Calculated properties

HSE06 hybrid DFT run on hexagonal lanthanum oxide in P-3m1, No. 164, Al–Ge complex (Al_{La}–Ge_{La}), charge 0, spin 1/2, about C1 symmetry, nucleus: La with 7 O at 2.38 to 2.80 Å, 5.42 Å from the atom with the most spin (remark: this charge is never the stable one; the isotropic part lacks core polarization) finished: isotropic ¹³⁹La hyperfine coupling a = 17.2 MHz, axial ¹³⁹La hyperfine coupling b (A∥ = a + 2b) = 2.39 MHz
r2SCAN+rVV10 run on α-cristobalite SiO2(101) with 4.9 single silanols per nm², band of the bend of OH bonded to Si (the lower in wavenumber of 2 such; one mode per cell) at the reacting site before the step O-Ru(EtCp)* + N2H4 → O-Ru(NHNH2)* + EtCpH (earlier: Ru(EtCp)(dmpd) binds at O-H and loses dmpd as Hdmpd; dmpd = 2,4-dimethylpentadienyl), 1.6 nm² cell (remark: such values missed their lab check in r2SCAN+rVV10) finished: harmonic wavenumber = 991 cm-1
HSE06 ΔSCF on r2SCAN+rVV10 geometries run on OH-terminated m-HfO2(-111) (terminal OH: 2.3 nm⁻², bridging OH: 2.3 nm⁻²), surface Hf atom (bonded to 6 O, and to Br of the adsorbate; 1.9 Å below the adsorbate-free surface's top heavy atom) beside intact adsorbed Br2, coverage 0.76 per nm² (remark: its lab check passed, but had no case like this; its calibration, in a metal, may not carry over; less sure for a transition metal in a compound) finished: core-level Hf 4f7/2 binding energy (from the vacuum level of the adsorbate-free surface, calibrated to one measured line) = 21.49 eV
r2SCAN meta-GGA run on amorphous In-Ga-Zn-O (In:Ga:Zn = 3:2:1), O atom (bonded to 2 In and 2 Ga at 1.85 to 2.63 Å), defect-free, quenched sample 3 (remark: such values missed their lab check; a learned potential made the glass) finished: quadrupole coupling C_Q of ¹⁷O = 3.90 MHz, field-gradient asymmetry η = 0.57
r2SCAN meta-GGA run on amorphous In-Ga oxide (In:Ga = 1:2), 108 O atoms, defect-free, quenched sample 8 (remark: such values missed their lab check; a learned potential made the glass) finished: mean size of the quadrupole coupling C_Q of ¹⁷O (over all) = 4.81 MHz, mean size of the quadrupole coupling C_Q of ¹⁷O (over the 3 bonded to 2 metals) = 4.70 MHz, mean size of the quadrupole coupling C_Q of ¹⁷O (over the 87 bonded to 3 metals) = 5.20 MHz, mean size of the quadrupole coupling C_Q of ¹⁷O (over the 18 bonded to 4 metals) = 2.94 MHz
HSE06 hybrid DFT run on sapphire (alumina), C–Y complex (C_{O}–Y_{Al}), charge -1, spin 1/2, about C1 symmetry, nucleus: Al with 5 O at 1.88 to 2.07 Å and 1 C at 1.89 Å, 1.89 Å from the atom with the most spin (remark: the isotropic part lacks core polarization) finished: isotropic ²⁷Al hyperfine coupling a = -44.1 MHz, axial ²⁷Al hyperfine coupling b (A∥ = a + 2b) = 1.15 MHz
HSE06 hybrid DFT run on ordered In0.25Al0.75As in P-43m, No. 215, Ti substitutional on Al, an ordered alloy (remark: this method missed its lab check on levels) finished: emission width at 300 K (hole capture at charge -1) = 0.20 eV
r2SCAN+rVV10 with PBEsol's Born charges and ε∞ run on 8-formula-unit SrTiO3 perovskite supercell with 2 Nd substituted for Sr and 2 Al for Ti, one quasi-random cell, stress-free, space group Cm, pseudocubic axes a ≤ b ≤ c, single domain at 0 K and fixed strain (remark: this method missed its lab check; a very soft mode makes the permittivity uncertain along one axis; functionals disagree on whether it's polar; the cell is polar, so this may be a frozen ferroelectric's response; omits the quantum motion that keeps real SrTiO3 non-polar) finished: lowest principal static permittivity = 89.4, middle principal static permittivity = 138, highest principal static permittivity = 325
r2SCAN on r2SCAN+rVV10 geometries run on 2H polytype of WSe2 (P63/mmc) with oxygen replacing 6.25% of the selenium (2.0×10²¹ dopant atoms per cm³), bulk layered crystal, periodic array of neutral dopants, at the undoped r2SCAN+rVV10 lattice, no spin-orbit coupling (remark: not checked against measurements) finished: shift on doping of the lowest level into which the valence band edge splits = -0.684 eV, spectral weight of the lowest level into which the valence band edge splits = 9 %, shift on doping of the second-lowest level into which the valence band edge splits = 0.176 eV, spectral weight of the second-lowest level into which the valence band edge splits = 85 %
RPBE on r2SCAN+rVV10 geometries run on In adatom on free-standing single-layer 1H-MoS2 under 4% biaxial tensile strain, with one S vacancy in the top face and one in the bottom face as close as possible (remark: the same calculation in r2SCAN+rVV10 missed its lab check) finished: binding energy (at its deepest site, against the free atom, positive if bound) = 2.00 eV, energy relative to an adatom on the pristine sheet (at its deepest site) = -0.73 eV
r2SCAN meta-GGA run on cubic yttrium oxide, Mn in an interstitial position (remark: this charge state isn't settled; may be far off, from a poor partition) finished: Bader charge of the Mn atom (defect charge -2) = -0.13 e
rev-vdW-DF2 run on clean nickel (111) surface, ordered monolayer of the alkyne C8H6 (R-C≡CH → RCC* + ½ H2, R = phenyl), 3.85 molecules per nm², 2 per cell finished: mean number of bonds to the surface = 6 per molecule, mean bond length from the molecule's C to the surface's Ni = 2.00 Å
r2SCAN+rVV10 run on bare NiSi(010), in the setting Pnma, whose b is the shortest axis, surface Ni atom (bonded to 4 Si, and to Cl of the adsorbate; 0.1 Å above the adsorbate-free surface's top heavy atom; one of 2 alike) beside intact adsorbed PCl3, coverage 0.89 per nm² (remark: the thin slab distorts; the surface is metastable, as it has a lower form; at best metastable, as a reacted form is lower) finished: shortest bond length Ni-Si = 2.23 Å, longest bond length Ni-Si = 2.37 Å, bond length Ni-Cl (to the adsorbate) = 2.27 Å
r2SCAN meta-GGA run on Ti2AlC in P63/mmc, No. 194, Zn_{i} migration (remark: not checked against measurements) finished: migration barrier (within the (001) plane) = 0.36 eV, upper bound on the migration barrier (in all three dimensions) = 7.11 eV, solution energy at the highest saddle (against bulk Zn) = 0.80 eV
optB88-vdW on rev-vdW-DF2 geometries run on bare Pt(111), ordered monolayer of the phosphonic acid C11H23O3P (R-PO(OH)2 → RPO3H* + ½ H2, R = undec-10-enyl), 4.28 molecules per nm², 2 per cell (remark: not checked against measurements; noisy by about 0.05 eV) finished: work function of the uncoated surface = 6.00 eV
HISS run on germanium dangling bond with two Si back-bonds and one Ge back-bond near the SiO2/Si0.25Ge0.75(001) interface, Si0.25Ge0.75 relaxed, 0.9 Å into the Si0.25Ge0.75 from interface 1, total charge 0, reaction: Ge• + HF → Ge-F + H (remark: one path at one site in one model; an end point may not be fully relaxed; not checked against measurements) finished: reaction energy from separated reactants to separated products = 1.02 eV
PBEsol on HSE06 geometries run on hafnium silicate in I41/amd, No. 141, N–Ti complex (N_{O}–Ti_{Hf}), charge 0, spin 1/2, about Cs symmetry, nucleus: Si with 3 O at 1.62 to 1.63 Å and 1 N at 1.73 Å, 1.73 Å from the atom with the most spin (remark: the isotropic part lacks core polarization) finished: isotropic ²⁹Si hyperfine coupling a = 29.0 MHz, axial ²⁹Si hyperfine coupling b (A∥ = a + 2b) = 1.06 MHz
optB88-vdW//rev-vdW-DF2 run on CH2CHCH2-precovered Ru(0001) (2.9 CH2CHCH2 per nm²) with adsorbed NH2, 1.02 nm² cell (remark: the same calculation in rev-vdW-DF2 missed its lab check on clean surfaces) finished: formation energy (against NH3(g) and H2(g)) = -0.58 eV, change in adsorption energy from the clean surface (positive if weaker) = 0.15 eV
transition-state theory on HSE06-D3(BJ)//r2SCAN+rVV10 with a CCSD(T) cluster correction run on mono-Cl-terminated Si(111), one Cl per top-layer Si, etch step H(g) → H (on the site's own Si), with the surface's Si-Si (the named bond) parted (the first reaction of H• near the Si-Si back bond of (*Si)2SiCl2; once the site has reacted with 1 Cl2), 1.15 nm² cell (remark: this method missed its lab check on barriers; an adsorbed atom starts beneath the surface; another bond may react more easily; includes the strain of a crowded layer; semilocal DFT tends to lower or remove radicals' barriers) finished: log10 of the rate of crossing the barrier in s⁻¹ (from the gas at 1 Torr, per free site, 25 °C) = 1.4, log10 of the rate of crossing the barrier in s⁻¹ (from the gas at 1 Torr, per free site, 250 °C) = 3.0, log10 of the rate of crossing the barrier in s⁻¹ (from the gas at 1 Torr, per free site, 600 °C) = 4.0
ωB97M-V/C-PCM//B3LYP-D4 with no outer waters and a literature proton hydration energy run on the aqueous half-reaction [TiF3(OH)(H2O)2] + e⁻ ⇌ [TiF3(OH)(H2O)2]⁻ (remark: the same calculation in ωB97M-V/SMD missed its lab check) finished: standard reduction potential vs SHE = -0.61 V
optB88-vdW//rev-vdW-DF2 run on dissociation of adsorbed CH3CCHCCH into CH2CCHCCH* and H* on Al-terminated NiAl(100) (remark: not checked against measurements) finished: reaction energy (each species adsorbed separately) = -0.03 eV
r2SCAN+rVV10 run on InGaZnO4 glass, reaction Ga-O + H2O → Ga-OH + H-O of one molecule with one Ga-O bond, at one 1.84 Å bond picked as typical, with the attacked Ga bonded to 4 O, and the leaving O to 2 Ga and 1 Zn at angles of 118° and 122° to the bond (remark: barely checked against measurements; a learned potential made the glass; other bonds change too; probably about 0.2 eV too low, to judge by coupled cluster on molecules; the search is unsure in glasses with a metal; the attacked bond doesn't fully break; includes a lasting rearrangement of the glass) finished: transition-state energy (relative to the free gas and the empty glass) = 1.31 eV
B3LYP-D4/C-PCM run on the aqueous cleavage of the Zn-O bond of Zn(OH)(H2O)2-OGa(OH)2(H2O) (a cluster model of an oxide of In, Ga, Zn or Sn, such as IGZO or ITO) by HF2⁻, 3 further explicit waters, etchant at 1 mol/L, a path on which the metal first binds the new group (remark: this method missed its lab check; another path, with a much lower barrier, may be taken instead; rough, as its top isn't a saddle; the metal has fewer neighbors than in many solids, so may react far more easily than its film; the metal may hold too few waters; ωB97M-V's barriers on metals are below measured ones; forms with a further bridge, which can be much lower, were left out) finished: Gibbs energy rise at 25 °C (between the two points that set ωB97M-V's barrier) = 8.6 kJ/mol
r2SCAN meta-GGA run on baddeleyite (zirconia), Ge substitutional on Zr, neutral finished: distance from Ge to O (the nearest O) = 1.87 Å, stretching force constant between Ge and O (the nearest O) = 8.7 eV/Å², distance from Ge to O (the 2nd nearest O) = 1.91 Å, stretching force constant between Ge and O (the 2nd nearest O) = 5.3 eV/Å², distance from Ge to O (the 3rd nearest O) = 1.94 Å, stretching force constant between Ge and O (the 3rd nearest O) = 4.2 eV/Å²
RPBE on r2SCAN geometries run on titanium disilicide in Fddd, No. 70, vanadium substitutional on Ti, rich limits set by the pure elements or spontaneous vacancies, ignoring other compounds (remark: not checked against measurements) finished: solution energy (Ti-rich, V from bulk V) = 0.28 eV, solution energy (Si-rich, V from bulk V) = -1.27 eV
scalar-relativistic r2SCAN run on single gas-phase pair of neutral Lu atoms, lowest electronic state found finished: highest occupied orbital energy (2.6 Å apart) = -3.56 eV
HISS run on C substituting for O, with H added, near the a-HfO2/a-InGaZn4O7 interface, 3.7 Å into the amorphous InGaZn4O7 from interface 1 (remark: one site in one model; shallow levels aren't counted; the passivant doesn't stay bonded at the defect; includes a wider rearrangement of the stack) finished: stable charge across the gap of amorphous InGaZn4O7 = 5 e
ωB97M-V/SMD//B3LYP-D4 run on the aqueous cleavage of the Si-O bond of SiF-O at a bridgehead of the cage Si(OSiH2O)3SiH (a cluster model of SiO2) by HF with H3O⁺, 3 further explicit waters, etchant at 1 mol/L, its parts already together, associative path (remark: this method missed its lab check; in ωB97M-V/SMD it lies below a neighboring minimum, so is no barrier from that side) finished: Gibbs energy of the second transition state relative to the separated reactants (H transfer, 25 °C) = 48.2 kJ/mol, Gibbs energy of the third transition state relative to the separated reactants (Si-O breaks, 25 °C) = 46.2 kJ/mol
B3LYP-D4/C-PCM run on the third transition state in the aqueous cleavage of the Hf-N bond of Hf(OH)3-NHHf(OH)3 (a cluster model of the oxidised surface of a nitride of Hf) by H2O2 (keeping its O-O bond), 3 further explicit waters, etchant at 1 mol/L, a path on which the metal first binds the new group; at this point: H transfer finished: Hf-N distance (bond to the leaving group) = 2.285 Å, magnitude of the imaginary frequency = 441 cm-1
optB88-vdW//rev-vdW-DF2 run on the reaction ZrI4* + AlH3* → AlH3I* + ZrI3* on Al-terminated D023-ZrAl3(110) (remark: this method puts whole depositions too far uphill) finished: reaction energy (each species adsorbed separately) = 0.44 eV
r2SCAN+rVV10 run on a free-standing (0001) film of 6 cation layers cut from wurtzite (P63mc) GaN, 2×2 cell, with 1 × (Cl⁻ added on the positive face and H⁺ added on the negative face) per 35 Å² cell (remark: not checked against measurements; without spin, though a triplet is lower in r2SCAN+rVV10; it may have no barrier to the lower form; only metastable) finished: effective coordination number in cation layer 1 (counted from the polarization's positive face) = 3.2, effective coordination number in cation layer 2 (counted from the polarization's positive face) = 3.9, effective coordination number in cation layer 3 (counted from the polarization's positive face) = 3.9, effective coordination number in cation layer 4 (counted from the polarization's positive face) = 3.9, effective coordination number in cation layer 5 (counted from the polarization's positive face) = 3.9, effective coordination number in cation layer 6 (counted from the polarization's positive face) = 3.8
ωB97X-D3(BJ) run on protonolysis reaction RhF6(g) + CH3CH2OH(g) → Rh(CH3CH2O)F5(g) + HF(g) (remark: spin-contaminated) finished: transition-state entropy at 298 K and 1 bar (relative to the separated reactants, doublet path, step 1 of 2) = -147.0 J/(mol K), zero-point contribution to the transition-state enthalpy (relative to the separated reactants, doublet path, step 1 of 2) = -4.3 kJ/mol